First-principles data

| Crystal | Case | Method | Remark | Deformation energy of the surface [eV] | Deformation energy of the adsorbate [eV] | Interaction energy of the deformed adsorbate and surface [eV] | Nonlocal dispersion term of the adsorption energy [eV] |
|---|---|---|---|---|---|---|---|
| trimethyl(pyrrolidino)silane adsorbed on hydroxylated monoclinic HfO2(-111), with 2.3 terminal OH and 2.3 bridging OH per nm² | intact molecule, surface coverage 0.76 nm^-2 | r2SCAN+rVV10 | - | 0.35 | 0.45 | -2.17 | -0.74 |
| SiMe3(NMe2) adsorbed on hydroxylated α-Al2O3(0001), with 15.3 bridging OH per nm² | intact molecule, surface coverage 0.73 nm^-2 | r2SCAN+rVV10 | - | 0.03 | 0.04 | -0.89 | -0.44 |
| Zr(NEtMe)4 adsorbed on α-cristobalite SiO2(101) with 4.9 Si-CH3 per nm² | coverage 0.61 per nm², intact | r2SCAN+rVV10 | - | 0.04 | 0.05 | -0.72 | -0.55 |
| AlMe3 on the 2×1-reconstructed Si(100) surface, Cl-terminated with one Cl on each dimer atom | intact molecule, surface coverage 0.85 nm^-2 | r2SCAN+rVV10 | at best metastable, as a reacted form is lower in r2SCAN+rVV10 | 0.01 | 0.01 | -0.40 | -0.24 |